PBEsol predicts that a (11$\bar{2}$0) slab of NiPd (~8 Å thick, outermost Pd replaced by Ru) has a mean distance to the nearest neighbour of 2.409 Å, a height between the outermost atoms of 6.522 Å and a distance from a replaced site to the nearest atom of the rest of the film of 2.515 Å. PBEsol predicts that In$_{2}$AgTe$_{3}$I (010) (Cm) (thickness t = 4.4 Å) has a mean distance to the nearest neighbour of 2.663 Å, a distance between the film's outermost nuclei of 4.236 Å and a shortest distance between two atoms of 2.605 Å. r2SCAN gives Zn$_{6}$Ti$_{2}$Sc (10$\bar{1}$0) (P6/mmm) (thickness t = 6.4 Å) a mean distance to the nearest neighbour of 2.611 Å, a distance between the film's outermost nuclei of 4.551 Å and a shortest distance between two atoms of 2.450 Å. r2SCAN gives the (100) surface of SrPtAuAl5 (Imm2) (10.3 Å film) a mean distance to the nearest neighbour of 2.592 Å, a distance between the film's outermost nuclei of 8.340 Å and a shortest distance between two atoms of 2.396 Å. r2SCAN predicts that Zr$_{2}$NaAsTe$_{2}$ (11$\bar{2}$0) (R$\bar{3}$m) (thickness t = 5.9 Å) has a mean distance to the nearest neighbour of 2.747 Å, a distance between the film's outermost nuclei of 4.622 Å and a shortest distance between two atoms of 2.560 Å. HSE06 predicts that ordered LiBr$_{0.5}$I$_{0.5}$ (110) (I$\bar{4}$2d) (thickness t = 4.3 Å) has a mean distance to the nearest neighbour of 2.483 Å, a distance between the film's outermost nuclei of 2.726 Å and a shortest distance between two atoms of 2.420 Å. r2SCAN gives RhRuMgSi (110) (F$\bar{4}$3m) (thickness t = 10.5 Å) a mean distance to the nearest neighbour of 2.510 Å, a distance between the film's outermost nuclei of 9.208 Å and a shortest distance between two atoms of 2.444 Å. PBEsol predicts that a (0001) slab of Co$_{3}$Nb (~14 Å thick, outermost Co replaced by Ir) has a mean distance to the nearest neighbour of 2.478 Å and a height between the outermost atoms of 12.53 Å. r2SCAN gives the (11-20) surface of BaIrGaO6 (P312) (7.8 Å film) a mean distance to the nearest neighbour of 1.904 Å, a distance between the film's outermost nuclei of 8.067 Å and a shortest distance between two atoms of 1.687 Å. r2SCAN gives InAu$_{5}$ (110) (P2/m) (thickness t = 8.5 Å) (remark: doubtful: the cells may differ in a second way, such as a distortion that only some of them made, so their differences needn't come from the stated change) a mean distance to the nearest neighbour of 2.725 Å, a distance between the film's outermost nuclei of 7.133 Å and a shortest distance between two atoms of 2.708 Å. r2SCAN predicts that Ga$_{3}$In$_{3}$Pt$_{2}$Zr$_{8}$ (I4/mmm) (remark: doubtful: the cells may differ in a second way, such as a distortion that only some of them made, so their differences needn't come from the stated change) has a mean distance to the nearest neighbour of 2.968 Å. r2SCAN predicts that NiRh$_{2}$Ta (100) (I4/mmm) (thickness t = 5.8 Å) has a mean distance to the nearest neighbour of 2.605 Å, a distance between the film's outermost nuclei of 3.894 Å and a shortest distance between two atoms of 2.542 Å. PBEsol predicts that the (010) surface of YbNiC2 (Amm2) (4.5 Å film) has a mean distance to the nearest neighbour of 1.731 Å. r2SCAN gives the (101) surface of Sc5Si3 (I4/mcm) (9.5 Å film) a mean distance to the nearest neighbour of 2.703 Å, a distance between the film's outermost nuclei of 8.294 Å and a shortest distance between two atoms of 2.618 Å. r2SCAN+D3(BJ) gives a sheet of SnHgSe2 (R3m) (2 layers) a mean distance to the nearest neighbour of 2.674 Å, a height between the outermost atoms of 13.10 Å and a mean spacing of the layers of 8.038 Å. HSE06 predicts that SnMgO$_{2}$ (100) (Ama2) (thickness t = 14.5 Å) has a mean distance to the nearest neighbour of 2.001 Å, a distance between the film's outermost nuclei of 12.32 Å and a shortest distance between two atoms of 1.929 Å. r2SCAN gives SnHf$_{2}$ (101) (I4/mcm) (thickness t = 12.9 Å) a mean distance to the nearest neighbour of 2.890 Å, a distance between the film's outermost nuclei of 11.62 Å and a shortest distance between two atoms of 2.829 Å. PBEsol predicts that Ga$_{3}$MnLa$_{3}$Ge$_{2}$ (10$\bar{1}$0) (P$\bar{6}$2m) (thickness t = 12.4 Å) (remark: not the ground state) has a mean distance to the nearest neighbour of 2.746 Å, a distance between the film's outermost nuclei of 11.07 Å and a shortest distance between two atoms of 2.659 Å. r2SCAN gives the (001) surface of NbNi2 (I4/mmm) (7.8 Å film) a mean distance to the nearest neighbour of 2.543 Å, a distance between the film's outermost nuclei of 6.343 Å and a shortest distance between two atoms of 2.542 Å. HSE06 gives InNa$_{5}$O$_{4}$ (100) (Pmmn) (thickness t = 11.0 Å) a mean distance to the nearest neighbour of 2.156 Å, a distance between the film's outermost nuclei of 10.81 Å and a shortest distance between two atoms of 2.016 Å. r2SCAN gives the (11-20) surface of Nb4ZnSnC2 (P-6m2) (6.3 Å film) a mean distance to the nearest neighbour of 2.249 Å, a distance between the film's outermost nuclei of 5.451 Å and a shortest distance between two atoms of 2.058 Å. r2SCAN predicts that Nb$_{3}$Ta$_{8}$ (110) (C2/m) (thickness t = 8.9 Å) has a mean distance to the nearest neighbour of 2.728 Å, a distance between the film's outermost nuclei of 7.857 Å and a shortest distance between two atoms of 2.627 Å. r2SCAN gives CuCsF$_{3}$ (100) (I4/mcm) (thickness t = 9.7 Å) a mean distance to the nearest neighbour of 2.078 Å, a distance between the film's outermost nuclei of 8.687 Å and a shortest distance between two atoms of 1.800 Å. PBEsol predicts that the (0001) surface of Co3Ni (P63/mmc) (7.9 Å film) has a mean distance to the nearest neighbour of 2.389 Å, a distance between the film's outermost nuclei of 5.937 Å and a shortest distance between two atoms of 2.377 Å.